Calculated properties

r2SCAN+rVV10 run on CsRb2Tl3Cl6 (C2/m) finished: energy separation between the two highest valence bands = 0.16 eV
r2SCAN run on cubic antiperovskite Ca3AuN finished: modulus of rigidity (G) = 31.7 GPa, Young modulus = 80.8 GPa, ν = 0.27, crystal density = 4.96 g cm⁻³, K = 59.8 GPa, universal anisotropy index A^U = 0.38
r2SCAN run on Hf5TaRh4 (P4/mmm) finished: ħω_p (intraband, unscreened) = 4.77 eV, minimum Drude plasma frequency over polarization directions = 2.22 eV, energy of the lowest-lying plasmon = 12.75 eV, plasmonic quality factor −ε_1/ε_2 at 633 nm = 0.40, opaque-surface solar absorptance α_sol = 38 %, luminous transmittance T_lum for a 10 nm thin film = 36 %
r2SCAN+U run on Na2NpBr6 (P4_2/mnm) finished: Np-projected spin moment magnitude from a calculation with spin-orbit coupling = 2.84 μ_B
r2SCAN run on Ca2IrZn3Ge4 (P-4m2) finished: minimum Zn–Ge interatomic distance = 2.45 Å, minimum Ir–Ge interatomic distance = 2.52 Å, minimum Ca–Ge interatomic distance = 3.19 Å
r2SCAN run on LaIn6Bi (Cmmm) finished: V/N = 28 Å³ per atom
r2SCAN run on La2Ir3PdSn4 (P-4m2) finished: average La Bader charge = 1.64 e, average Ir Bader charge = -1.45 e, average Pd Bader charge = -0.65 e, average Sn Bader charge = 0.43 e
r2SCAN run on Hf3ZrC2Sb2 (P3m1) finished: modulus of rigidity (G) = 61.8 GPa, Young modulus = 163 GPa, ν = 0.32, crystal density = 10.6 g cm⁻³, K = 150 GPa, universal anisotropy index A^U = 1.9